With r2SCAN meta-GGA, we obtain for Ag<sub>2</sub>MnGeSe<sub>4</sub> (space group I-4, #82) a ΔH<sub>f</sub> of -0.42 eV atom⁻¹.

Calculations on TmMg16Al12 (space group I-43m) with r2SCAN meta-GGA yield a mean atomic volume of 19.6 Å³/atom.

Calculations on the B20 RhSi (100) surface with r2SCAN meta-GGA yield a WF of 4.55 eV.

With r2SCAN meta-GGA, we obtain for Sc<sub>2</sub>RhIn (space group P4/mmm, #123) a shear modulus G of 37 GPa and a modulus of elasticity in tension of 99 GPa.